We ran HSE06 on CaAg2GeS4 (I222, #23) (+1.5% uniaxial strain along [100], other dimensions held) and found that its calculated VBM–CBM gap is 1.29 eV. We ran LC-ωPBE on KLiTe (P4/nmm, #129) and found that its calculated VBM–CBM gap is 7.84 eV. When ferroelectric lithium metaniobate (R3c, #161) is calculated with MS2, the calculated VBM–CBM gap is 3.90 eV. In experiments on LiNbO3 (R3c), the optical gap is 3.8 eV (single crystal, onset of fundamental absorption, approximate). We ran CAM-B3LYP on chalcopyrite zinc silicon nitride (at 5 GPa) and found that its calculated VBM–CBM gap is 7.88 eV.